formula & symmetry & system & theory & remark & result \\
\hline
stannite-type copper cadmium tin selenide & - & germanium incorporated on the selenium sublattice, 1/16 substitution & DFT (PBEsol) & - & substitution energy 1.8 eV \\
Fe₃Co₇ & #187 & ruthenium incorporated on the iron sublattice (site 1 of 2), dopant: Ru, 11.1% & DFT (PBEsol) & doubtful & density of states within about 0.4 eV of the Fermi energy 1.335 states/eV per atom; near-E_F spin polarization -12.04 %; total spin magnetic moment of the cell 27.41 μB; largest atomic spin magnetic moment 1.878 μB \\
Pb5S4Se & I4/m & - & r2SCAN+rVV10 & - & calculated largest eigenvalue gap in the neighborhood of the Fermi level 0.576 eV; calculated E_gap (HOMO-LUMO) 0.576 eV \\
LaPdCuSn₂ & #11 & - & r2SCAN+SOC & - & density of states within about 0.2 eV of the Fermi energy 0.423 states/eV per atom \\
Rh2WO6 & P42/mnm & (001) surface, 9.0 Å film & r2SCAN+SOC & - & surface energy 1.6 J/m2 \\
MoWOsTe₄ & #2 & - & DFT (PBEsol) & - & formation energy -0.2 eV/atom \\
LaSeO₃F & #11 & - & HISS & - & calculated energy band gap 6.5 eV \\
HfPtGe & P-62m & (10-10) surface, 5.8 Å film & HISS & - & density of states within about 0.2 eV of the Fermi energy 0.560 states/eV per atom \\
YSc₂S₃(112̄0) & #164 & t_film = 7.4 Å & HSE12s & doubtful: it includes the strain energy of another functional's geometry & surface energy 1.1 J/m2 \\
half-Heusler LiGaSi & - & - & r2SCAN meta-GGA & - & formation energy -0.2 eV/atom \\
γ-yttrium pyrosilicate & #14 & antimony incorporated on the silicon sublattice, 1/8 substitution & TM & - & total spin magnetic moment of the cell 1 μB; largest atomic spin magnetic moment 0.211 μB \\
TaVB₄(112̄0) & #191 & t_film = 9.1 Å & HSE06 hybrid DFT & - & density of states within about 0.2 eV of the Fermi energy 0.248 states/eV per atom \\